DFT results

| Compound | Space group | Method | Result |
|---|---|---|---|
| Na9CeSi4S12 | #5 | r2SCAN | total magnetic moment per atom 0.00 Bohr magnetons per atom |
| CoPt4 | #139 | r2SCAN | logarithmic volume derivative of the magnetic moment 0.61; modulus of hydrostatic compression 252 GPa |
| Al5O7(OH) | #186 | r2SCAN | 3p orbital population per Al atom (occupied states) 0.7; centre of gravity of the occupied Al 3p states with respect to the top of the valence band -4.21 eV; 2p orbital population per O atom (occupied states) 5.2; centre of gravity of the occupied O 2p states with respect to the top of the valence band -3.20 eV; 1s orbital population per H atom (occupied states) 0.3; centre of gravity of the occupied H 1s states with respect to the top of the valence band -7.68 eV |
| UAmO4 | R-3m | r²SCAN+U | crystal density 11.26 g/cm^3 |